Computed values

Compound	Space group	Method	Result
HfSnO4	Cmmm, #65	PBE0	calculated band gap 4.90 eV
LuCo3Be2	P6/mmm, #191	DFT-PBEsol	ρ 8.87 g/cm³; energy above the convex hull of competing phases 16 meV/atom; total DOS at the Fermi energy 1.25 per eV per atom
LiGd2RuO6	P21/c	DFT-r2SCAN	ρ 7.47 g/cm³; energy above the convex hull of competing phases -19 meV/atom; cohesive energy of the solid 5.97 eV atom⁻¹
Sc2TiN3	Immm	linear response in r2SCAN	electron-phonon coupling constant 0.40
Cs3CoBr5	I4/mcm	r2SCAN+U	calculated lowest direct bandgap 3.17 eV; bandgap calculated with spin–orbit coupling (SOC) 3.01 eV
MnCr3V4O16	P2/m	r2SCAN+U	calculated band gap 1.01 eV
chalcopyrite TlAgSe2	I-42d, #122	r2SCAN+rVV10	bulk modulus 49 GPa
BeAu2SiTe4	I-4	r2SCAN+rVV10	net magnetic moment μ 0.00 μB per atom
SrCaMgP2	Cmc2_1, #36	TASK	calculated band gap 2.11 eV
Zr4AsTe5	C2/m, #12	DFT-r2SCAN	bulk modulus 53 GPa
Fe7InN2	Fm-3m, #225	DFT-r2SCAN	modulus of rigidity (G) 76 GPa; elastic modulus (E) 201 GPa
SiSe (010) surface	Cmc2_1, #36	r2SCAN+rVV10	γ_surf 0.14 J m-2
BiIn2Te3	P-3m1, #164	r2SCAN+rVV10	intermediate-to-maximum principal plasma frequency ratio 0.98; solar-weighted absorptance of a planar surface 36 %; luminous transmittance in daylight (10 nm film) 16 %; −Re(ε)/Im(ε) at a wavelength of 633 nm 0.23; 633 nm reflectivity 68 %; reflectance difference between polarizations at 633 nm 1 points
AuCrO4	P-1, #2	r2SCAN+U	ΔE_f -1.00 eV atom⁻¹
BiFeO	P2/c, #13	Meep, on r2SCAN+rVV10	polarization extinction ratio (PER) of the wire grid at 365 nm 16.7 dB; wire grid polarizer transmission (365 nm) 62 %
La4MgMo2O12	C2/m, #12	r2SCAN+U	bulk modulus 121 GPa